Computed values

compound & space group & method & magnetic moment [μB/atom] \\
\hline
ZnCu2Zr & No. 225 & r2SCAN & 0.00 \\
Al2InN3 & No. 36 & r2SCAN & 0.00 \\